r²SCAN run on InScO3 [R3] finished: lattice constant a = 5.452 Å, lattice constant c = 15.03 Å
r²SCAN run on Ca5Se4Te [I4/m], neutral H at an interstitial site (H(i)), 30 atoms/cell finished: net spin moment of the cell = 1 μB
HSE run on LuLiSTe [P3m1], substitutional As on the Te site (AsTe), 1/9 substitution finished: computed widest gap near the Fermi level = 2.246 eV, computed gap between filled and empty levels = 0.000 eV
HSE run on sodium aurate (NaAuO2) [Cmcm] finished: lattice constant a = 3.696 Å, lattice constant b = 11.25 Å, lattice constant c = 5.865 Å, density = 6.860 g/cm³, mean distance to the nearest neighbour = 2.086 Å, shortest distance between two atoms = 1.986 Å